{"formula": "amorphous InGaZnO4 of low density (4.75 g/cm³)", "case": "O atom (bonded to 3 In; 3.28 Å from the defect) at an O vacancy holding one H (charge -1; as H on metal; the missing O was bonded to 2 In and 1 Ga; nearest metals Ga at 1.7 Å, In at 2.6 Å, Ga at 3.2 Å, Zn at 3.3 Å and In at 3.5 Å)", "xc": "DFT-r2SCAN", "remark": "not checked against measurements; a learned potential made the glass; it may ionize in a larger cell; metals trap two of the electrons, and in HSE06 such forms are almost never as stable as charge +1; without the cell's charged background, about 0.2 eV higher per unit of positive charge; with the core hole its sign may differ", "O 1s XPS binding energy shift (initial-state approximation) referenced to the mean of all O sites in the defect-free film [eV]": -0.18, "O 1s binding energy shift without final-state effects, relative to the same atom in the absence of the defect [eV]": 0.11}